Calculated properties

[r²SCAN] Sr2ScZrO6 (space group P21/c): lattice constant a = 5.783 Å, unit-cell parameter b = 5.824 Å, c lattice constant = 10.02 Å, volumetric mass density = 4.904 g cm⁻³, mean nearest-neighbour distance = 2.178 Å, ∠(a, c) of the conventional cell = 125.2 deg
[r²SCAN] In2 Ti5 (space group C2/m): lattice constant a = 9.831 Å, unit-cell parameter b = 3.899 Å, c lattice constant = 6.678 Å
[r²SCAN+rVV10] copper metasilicate (space group Pmma), Se replacing Cu (Se_{Cu}), 1 in 8 (remark: not the ground state): lattice constant a = 8.537 Å, unit-cell parameter b = 2.848 Å, c lattice constant = 4.780 Å, average bond length at the dopant site (4 nearest neighbors) = 2.059 Å, ΔV/V (per-atom volumes) = 3.530 %
[r²SCAN] Nb4Mo5 (space group P-3m1), Ti substituting for Nb (next to 8 Mo and 6 Nb), 1 in 16: lattice constant a = 4.527 Å, c lattice constant = 8.377 Å, average bond length at the dopant site (14 nearest neighbors) = 2.962 Å, ΔV/V (per-atom volumes) = -0.347 %
[r²SCAN] B1 Ga1 Ta4 (space group P4/mcc): lattice constant a = 6.037 Å, c lattice constant = 4.993 Å, volumetric mass density = 14.68 g cm⁻³, mean nearest-neighbour distance = 2.446 Å, shortest interatomic distance d_min = 2.435 Å
[r²SCAN] As1 Ca1 Cu1 (space group P31m): lattice constant a = 6.828 Å, c lattice constant = 4.191 Å
[r²SCAN] Ba2Zn3In2 (space group C2/m): lattice constant a = 12.97 Å, unit-cell parameter b = 4.603 Å, c lattice constant = 7.214 Å
[GGA-PBEsol] potassium manganese chloride (space group I4/mcm): lattice constant a = 6.848 Å, c lattice constant = 10.01 Å
[r²SCAN] C1 N5 V2 W4 (space group P3m1), S replacing N (S_{N}) (site 5 of 5), 5% S: lattice constant a = 2.827 Å, average bond length at the dopant site (6 nearest neighbors) = 2.518 Å
[r²SCAN] Au5 Ge3 Sr4 (space group Cm): lattice constant a = 11.13 Å, unit-cell parameter b = 4.651 Å, c lattice constant = 11.10 Å
[r²SCAN] Bi2S3O12 (space group C2/c), Ti substituting for Bi, 1 in 4: lattice constant a = 17.17 Å, unit-cell parameter b = 6.687 Å, c lattice constant = 8.632 Å, ΔV/V (per-atom volumes) = -0.748 %
[r²SCAN] M'-yttrium tantalate (space group P2/c), N replacing O (N_{O}) (3-fold site), 6.25% N: lattice constant a = 5.131 Å, unit-cell parameter b = 5.492 Å, c lattice constant = 5.321 Å, average distance from the dopant atom to the nearest neighboring atom = 1.947 Å, ΔV/V (per-atom volumes) = 0.961 %
[HSE] wurtzite-derived zinc silicon nitride, Mn replacing Zn (Mn_{Zn}), 1 in 8: lattice constant a = 5.245 Å, unit-cell parameter b = 6.293 Å, c lattice constant = 5.027 Å, average bond length at the dopant site (4 nearest neighbors) = 2.101 Å, ΔV/V (per-atom volumes) = 0.723 %
[r²SCAN] rhombohedral Sb (space group R-3m), Au substituting for Sb, 1.85% Au: lattice constant a = 4.313 Å, c lattice constant = 11.53 Å, average bond length at the dopant site (6 nearest neighbors) = 2.947 Å, ΔV/V (per-atom volumes) = -1.972 %
[GGA-PBEsol] HfPd3, (0001) film, about 12 Å thick: lattice constant a = 5.585 Å, mean nearest-neighbour distance = 2.716 Å, thickness between the outermost atoms = 9.145 Å
[r²SCAN] CsMnF4 (space group P4/n), Cd substituting for Mn, 1 in 4: lattice constant a = 8.022 Å, c lattice constant = 6.473 Å, average bond length at the dopant site (4 nearest neighbors) = 2.189 Å, ΔV/V (per-atom volumes) = 3.820 %